Computed values

BEEF-vdW on rescaled rev-vdW-DF2 geometries gives an interstitial B atom beneath the tetragonal MoSi$_{2}$(112) surface with Si termination (1.2 B atoms/nm², most stable site up to 2.15 Å deep) (remark: the same calculation in rev-vdW-DF2 missed its lab check on pure metals) a reaction energy ΔE for BH$_{3}$(g) → absorbed B + 3/2 H$_{2}$(g) (ΔE < 0 exothermic) of -0.43 eV and an E − E(B on surface) of -0.69 eV.
BEEF-vdW on rescaled rev-vdW-DF2 geometries gives subsurface Si_i in Rh(111) (1.8 Si atoms/nm², most stable site 2.15 to 4.3 Å deep) (remark: the same calculation in rev-vdW-DF2 missed its lab check on pure metals; metastable, as a structure with a displaced host atom lies lower) an absorption energy (Si taken from solid Si, negative if exothermic) of 1.25 eV and an E − E(Si on surface) of 2.34 eV.
rev-vdW-DF2 gives subsurface F_i in Cu(111) (2.0 F atoms/nm², most stable site 2.15 to 4.3 Å deep) (remark: this method missed its lab check on pure metals) a F absorption energy relative to gas-phase HF − ½ H$_{2}$ (negative = exothermic) of 2.75 eV and an E − E(F on surface) of 3.04 eV.
rev-vdW-DF2 predicts that Si incorporated interstitially just under the mixed Al–Sc termination of Al$_{3}$Sc(111) (1.1 Si atoms/nm², most stable site up to 2.15 Å deep) (remark: this method missed its lab check on pure metals; metastable, as a structure with a displaced host atom lies lower) has an absorption energy (Si taken from solid Si, negative if exothermic) of 0.55 eV and an E − E(Si on surface) of 0.79 eV.